Calculated properties

Q: What does rigid-ion Morse (force field) give for ordered Mg₀.₅Zn₀.₅O [No. 156] (ε_biax = -2% in the (0001) plane)?
A: The cell volume per atom is 11.7 A^3/atom.